Computed values

formula, system, theory, remark, onset of the O K-edge absorption (where the cross-section reaches 0.25 Mb) [eV], centroid of the O K-edge absorption (over 528 to 548 eV) [eV], peak energy of the O K-edge absorption (1st of 3 peaks) [eV], peak energy of the O K-edge absorption (2nd of 3 peaks) [eV], peak energy of the O K-edge absorption (3rd of 3 peaks) [eV]
a-InGaZnO4, "O atom (neighbours Zn at 1.93 Å (which has 5 O), Zn at 1.99 Å (4 O), In at 2.09 Å (6 O), Zn at 2.33 Å (5 O)), quenched, defect-free, sample ID 5, 1 eV broadening applied, energy calibrant: measured ZnO peak", LAK with a full core hole on r2SCAN geometries, such values missed their lab check; a learned potential made the glass, 531.74, 538.38, 534.6, 538.1, 541.6